Calculated properties

When TaTiS2Se2 (space group #187) is calculated with PET-OMat-S (machine-learned potential) (remark: doubtful: it includes the strain energy of another functional's geometry), the energy of formation is -0.99 eV/atom.

We ran GGA-PBE on NbAs2 (space group #12) (remark: doubtful: it includes the strain energy of another functional's geometry) and found that its energy of formation is -0.54 eV/atom.

When CrFeB4 (space group P-6m2) is calculated with DFT-LDA (remark: doubtful: it includes the strain energy of another functional's geometry), the energy of formation is -0.31 eV/atom.

We ran MACE-MPA-0 (machine-learned potential) on Ti4ZnPbC2 (space group #187) and found that its energy of formation is -0.59 eV/atom.

When Lu3InN4 (space group C2/c) is calculated with GGA-PBE (remark: doubtful: it includes the strain energy of another functional's geometry), the energy of formation is -1.30 eV/atom.

When CdN2 (space group I4/mmm) is calculated with GGA-PBEsol, the energy of formation is 0.39 eV/atom.

When Sn2ZrTiO4S2 (space group I4mm) is calculated with GGA-PBE (remark: doubtful: it includes the strain energy of another functional's geometry), the energy of formation is -1.88 eV/atom.

When Mg3ZnS4 (space group C2/m) is calculated with GGA-PBEsol, the energy of formation is -1.24 eV/atom.